compound & space group & case & functional & remark & result \\
\hline
Ta(CH3)3Cl2 adsorbed on Al-terminated Al3Ta(110) precovered with 17.2 H per nm² & - & 1.4 nm² cell & rev-vdW-DF2 & the surface itself rearranges; the layer rearranges into a higher form than its reference, and a lower one may exist; the search may have missed a lower arrangement of the layer; may include a further rebuilding of the surface & closest Cl(ads)–Al(surf) contact 2.32 Å; longest tantalum-carbon bond length in the adsorbate 2.17 Å; longest tantalum-chlorine bond length in the adsorbate 2.68 Å \\
amorphous ternary oxide containing gallium and zinc in a mole ratio of 2 to 1 & - & O atom (bonded to 2 Ga and 1 Zn; 3.47 Å from the defect) at interstitial H (charge -1; as a hydroxyl; nearest metals Ga at 2.4 Å, Ga at 2.4 Å, Ga at 2.6 Å, Ga at 2.9 Å and Ga at 3.0 Å) & r2SCAN & such values missed their lab check; a learned potential made the glass; metals trap two of the electrons; includes a lasting rearrangement of the glass & ¹⁷O NMR quadrupolar coupling parameter C_Q 5.26 MHz; EFG asymmetry parameter η 0.41 \\
GaAl3P4 & P-43m & Ru on Al's site, an ordered alloy & HSE06 & - & emission linewidth at room temperature for electron capture by the +1 charge state 0.27 eV \\
hydroxylated MgO(111) surface (13.1 bridging OH per nm²) after substitution of 1.1 OH per nm² with Br & - & reaction OH(surface) + HBr(g) → Br(surface) + H2O(g), simulation cell with a 0.92 nm² cross-section parallel to the surface & RPBE//r2SCAN+rVV10 & not checked against measurements & mean ΔE_rxn from zero up to this coverage -0.30 eV \\
chlorinated rutile TiO2(110), with 2.6 terminal Cl and 2.6 bridging Cl per nm² & - & O atom (bonded to H and C, and to Ti of the surface; donating an H bond to Cl) of intact adsorbed MeOH, coverage 0.87 per nm² & r2SCAN ΔSCF on r2SCAN+rVV10 geometries & its lab check passed, but had no case like this & BE(O 1s) relative to E_vac of the surface prior to adsorption (single-line experimental calibration) 539.36 eV; O 1s relative binding energy (substrate line set to zero) 2.78 eV; initial-state contribution to the O 1s core-level shift relative to the substrate peak 1.06 eV; final-state contribution to the O 1s core-level shift relative to the substrate peak 1.72 eV \\
free-standing Hf0.5Zr0.5O2 slab (parent phase: antipolar orthorhombic Pbca, orientation: (010), cation layers: 6) & - & indexed with a = 10.0 Å, b = 5.2 Å, c = 5.1 Å, alternating Hf/Zr layers, coverage of 2 HF per 51 Å² surface cell on each side & PBEsol on r2SCAN+rVV10 geometries & not checked against measurements & surface energy σ (mean of both faces, relative to the crystal and free HF at 0 K) 0.13 J/m²; excess energy over the bulk monoclinic (P21/c) polymorph and free HF molecules at 0 K 76.3 meV per cation; E_rel of the parent crystal (reference: bulk monoclinic P21/c) 40.9 meV per cation \\
(101) surface of α-cristobalite SiO2 with 4.9 Q³ silanols/nm² & - & band of the O-H stretch of OH bonded to Hf (the 3rd highest in wavenumber of 3 such; one mode per cell) at the reacting site before the step Hf-O-H* + ZnEt2 → Hf-O-ZnEt* + C2H6 (earlier: HfCl4 binds at O-H and loses Cl as HCl, then H2O replaces the grafted group's Cl with OH, releasing HCl (three times)), cell covering 1.6 square nanometres & r2SCAN+rVV10 & not checked against measurements & per-cell infrared absorption intensity for light polarized normal to the surface 19 km/mol \\
Cu2Al3 & P-3m1 & unsupported (11-20) film with a thickness of 0.61 nm, made, 3-layer slab at 300 K, current in the [0001] direction, from site projections within atomic spheres & r2SCAN & - & layer-resolved ballistic conductance fraction (layer 1 from the top, mixed Al–Cu plane) 34.6 %; layer-resolved ballistic conductance fraction (layer 2 from the top, mixed Al–Cu plane) 30.7 % \\
amorphous ternary oxide containing gallium and zinc in a mole ratio of 1 to 1 & - & O atom (bonded to 1 Ga and 3 Zn at 1.83 to 2.09 Å), undefected host, quenched structure no. 6 & HSE06 on r2SCAN geometries & such values missed their lab check; a learned potential made the glass & ¹⁷O NMR quadrupolar coupling parameter C_Q -3.50 MHz \\
CCCH2CH2C(O)O* → CCCH2CH2CO* + O* on Ir(100) & - & - & optB88-vdW//rev-vdW-DF2 & the same calculation in rev-vdW-DF2 missed its lab check & activation barrier relative to the adsorbed reactant 0.35 eV \\
RhCl3* on H-precovered Rh(111), 11.9 H nm⁻² & - & 1.01 nm² of surface per periodic cell & rev-vdW-DF2 & - & shortest Rh-Rh bond length at the adsorbate/surface interface 2.56 Å; closest Cl(ads)–Rh(surf) contact 2.44 Å; longest rhodium-chlorine bond length in the adsorbate 2.38 Å \\
S adsorbed on clean Cu(100), coverage 3.9 nm⁻² & - & removal of one surface atom as Cu(g), simulation cell with a 1.01 nm² cross-section parallel to the surface & r2SCAN+rVV10 & not checked against measurements; an upper bound & energy required for removal at the least strongly held site found, any ligands being taken from the surface 4.94 eV \\
orthorhombic Hf0.5Zr0.5O2 (Pbcn, nonpolar) doped with 3.12 cation% La and 1.56 anion% F & - & unstressed, disorder represented by a single Zr16Hf15LaO63F quasirandom cell & r2SCAN & not checked against measurements & energy difference from the polar Pca2_1 phase, E − E(Pca2_1) 41.6 meV per formula unit \\
Si dangling bond (backed by two Si and one O) with added Cl near the interface of SiO2 on Si0.75Ge0.25(001) strained to Si & - & Si0.75Ge0.25 side of interface 2, d = 0.8 Å & HSE06 & one site in one model & total spin magnetic moment (q = 0) 0.00 Bohr magnetons; d_min of the Cl atom (bond to Si, q = 0) 2.044 Å; IAO charge on the chlorine atom (q = 0) -0.27 e \\
o-Hf0.5Zr0.5O2(100) on a-SiO2 & - & added F atom (bonded to 1 Zr at 2.05 Å and 1 Hf at 2.14 Å with an angle of 132°; 0.4 Å into the orthorhombic Hf0.5Zr0.5O2 from the interface) at an O vacancy with added 2 F (charge 0; at the interface) in a stack & HSE06 ΔSCF & atoms' shifts narrowly missed their lab check; one small model of the interface; the alloy is an ordered stand-in & core-level F 1s binding energy (from the valence band maximum of orthorhombic Hf0.5Zr0.5O2, calibrated to one measured line) 682.13 eV \\
bare Ta(110) & - & ordered monolayer of the phosphonic acid C18H39O3P (R-PO(OH)2 → RPO3* + H2, R = octadecyl), 5.21 molecules per nm², 2 per cell & rev-vdW-DF2 & not checked against measurements & ΔE_rxn per molecule (vs uncoated surface + gas, negative if favourable) -5.00 eV; area-normalized reaction energy with respect to the uncoated substrate and the vapor (negative values favorable) -26.1 eV/nm²; work function of the bare surface 5.04 eV \\
bulk SnF4 & I4/mmm & etch reaction SnF4(s) + 3 Hdmae(g) → SnF(dmae)3(g) + 3 HF(g) (dmae = 2-dimethylaminoethoxide) & RPBE//r2SCAN+rVV10 & only r2SCAN+rVV10 has a lab check's verdict & ΔE_overall per atom removed 0.98 eV \\
wurtzite GaN co-doped with Zn (16.7% of cation sites) and Hf (16.7% of cation sites) & - & (0001) film, ε_xx = ε_yy = +2%, single SQS cell (Ga32Zn8Hf8N48), lowest unconstrained switching pathway found, 48 f.u. switched & r2SCAN+rVV10 & not checked against measurements & ferroelectric switching barrier 80.3 meV per formula unit \\
gaseous AlMe(OSiMe3) & - & name: methyl(trimethylsiloxo)aluminium & binary-encounter-Bethe (BEB) theory on G0W0 levels//ωB97X-D3(BJ) & this method missed its lab check & maximum of the total ionization cross section σ_ion(E) for electron collisions 21.3 Å² \\
polar orthorhombic (Pca21) Hf0.25Zr0.75O2 with Ga on 6.25% of the cation sites and compensating vacancies on 1.56% of the O sites & - & σ = 0, Zr23Hf7Ga2O63 SQS (one configuration), monodomain, direction 1 = longest axis, direction 3 = +P defined from the fluorite structure & r2SCAN & not checked against measurements & elastic modulus C44 71 GPa; elastic modulus C55 57 GPa; elastic modulus C66 96 GPa \\
bare InP(110) & - & C atom (in C6H18N3Sn; bonded to 3 H and N; C-N 1.45 Å; one of 4 alike) of reacted Sn(NMe2)4 (split into C6H18N3Sn (on In) and C2H6N (on P)), coverage 0.68 per nm² & r2SCAN+rVV10 & other products may be lower & d_min(C–H) 1.09 Å; d_max(C–H) 1.10 Å; height above the topmost non-hydrogen atom of the adsorbate-free surface 5.7 Å \\
hydroxylated monoclinic HfO2(001) with 7.6 bridging OH/nm² & - & reaction O-H* + Ta(NMe2)5 → O-Ta(NMe2)4* + HNMe2 (first ligand exchange), cell cross-section 1.06 nm² parallel to the surface & rev-vdW-DF2//r2SCAN+rVV10 & r2SCAN+rVV10 missed its lab check on barriers; crowded by its periodic images & E_a from the adsorbed state 0.32 eV; transition-state energy relative to the separated reactants -0.60 eV; ΔE‡_rev (adsorbed products) 0.17 eV \\
GaN & - & complex formed by manganese incorporated on the gallium sublattice and a fluorine interstitial (Mn_Ga–F_i), charge -1, spin 2, about Cs symmetry, nucleus: Ga with 4 N at 1.96 to 2.01 Å and 1 F at 2.04 Å, 3.15 Å from the atom with the most spin, mean of 2 alike & PBEsol on HSE06 geometries & the isotropic part lacks core polarization & A_iso(⁶⁹Ga) 7.40 MHz; anisotropic part (A∥ − a_iso)/2 of the ⁶⁹Ga hyperfine interaction 1.04 MHz \\
amorphous mixed oxide of indium, gallium and zinc in the atomic proportions 4:1:1 & - & In atom (neighbours O at 2.09, 2.09, 2.13, 2.15, 2.29 and 2.48 Å; nearest metal Zn at 2.98 Å; 3.23 Å from the defect) at interstitial H (charge +1; as a hydroxyl; nearest metals In at 2.7 Å, Zn at 2.7 Å, Zn at 2.8 Å, In at 2.8 Å and In at 2.9 Å) & LAK ΔSCF on r2SCAN geometries & not checked against measurements; a learned potential made the glass; without the cell's charged background, about 0.2 eV higher per unit of positive charge & In 3d core-level shift (CLS) from the mean In binding energy in the pristine film -0.05 eV \\